Computed values

Compound; Space group; Case; Theory; Remark; Result
trigonal MgCdSTe; P3m1, trigonal; -; r2SCAN; -; energy of formation -0.9 eV/atom
tetragonal Ga₄CO₄; I4̄, tetragonal; uniaxial strain ∥ [110]: +1.5%, transverse dimensions constant; PBEsol; without LO-TO splitting; top optical phonon 747 cm-1
orthorhombic MgSnPbTe₃; Imm2, orthorhombic; -; r²SCAN+SOC; -; energy of formation -0.5 eV/atom
monoclinic Y₂Si₃N₆; C2/m, monoclinic; -; vdW-DF-C09; -; volume 12 Å³/atom
trigonal Zr₆CN₅; P3̄1m, trigonal; in the Nb₆CN₅ lattice; r2SCAN; -; density of states within about 0.4 eV of the Fermi level 0.273 states/eV per atom
Ni3Sn; I4/mmm; -3% biaxial strain in the (110) plane; HSE06; -; lowest optical phonon at the zone centre (negative if imaginary) 169.7 cm⁻¹
orthorhombic CaBiO₂Cl; Cmcm, orthorhombic; -; LDA; doubtful; hole mass (harmonic mean over directions) 1.855 m_e
orthorhombic MoPd₃; Pmmn, orthorhombic; -; EAM (force field); without LO-TO splitting; top optical phonon 194 cm-1